Simulation summary

TiNbSb (space group Pnma) by r2SCAN+rVV10 (remark: doubtful: it includes the strain energy of another functional's geometry) => energy per atom referenced to the I4mm structure -21.51 meV/atom